Task: estimate the DFT (PBE) result for the (11-20) surface of HfZr3 (P-6m2) (9.5 Å film) (remark: doubtful: it includes the strain energy of another functional's geometry).
Answer: surface energy 1.69 J/m²

Q: What does PET-MAD-S 1.6 (machine-learned potential) give for a neutral tellurium vacancy in indium monotelluride-II (In-rich limit, 32-atom supercell)?
A: The formation energy is 0.70 eV.

Task: estimate the DFT (PBE) result for a neutral In interstitial in In5BN6 (Cm) (36-atom cell).
Answer: largest shift of a host atom 2.187 Å

Q: What does PBE+D3(BJ) give for AsGe5P5Si (Cm)?
A: The volume is 20.1 Å³ per atom.

Q: What does DFT (PBEsol) give for a substitutional silver impurity at the magnesium site (site 2 of 2) in ordered Mg0.8Zn0.2O (R-3m) (1 in every 16 substituted)?
A: The net spin moment of the cell is 1 μB and the largest spin moment on one atom is 0.400 μB.

Q: What does r²SCAN+D3(BJ) give for a sheet of Sb2SeTe2 (R3m) (2 layers) (remark: doubtful)?
A: The ionization potential is 5.38 eV.

Q: What does DFT (PBE) give for Al substituting for Si (next to 4 Ni) in CoNiSi4 (R-3m) (4.17% Al)?
A: The density of states within about 0.4 eV of the Fermi level is 0.232 states/eV per atom.

Task: estimate the DFT (PBE) result for the (110) face of BrCl5K6 (P2/m) (7.9 Å thick film).
Answer: ionization potential 5.30 eV